ZnCN₂ (zinc carbodiimide) in P3₁21, No. 152 | r2SCAN | enthalpy of formation: -0.11 eV per atom
NaPo in P63/mmc | linear response in PBEsol | electron-phonon coupling strength: 0.74
PbV₂O₆ (lead(II) metavanadate) in C2/m, No. 12 | r2SCAN, of the electrons alone, at long wavelengths | optical refractive index: 2.207 | refractive index anisotropy (Δn): 0.213
Au₃RbSe₂ in P3̄m1, No. 164 | r2SCAN+rVV10 | crystal density: 8.29 g/cc | energy above the convex hull of competing phases: 24 meV/atom | cohesive energy per atom: 3.38 eV per atom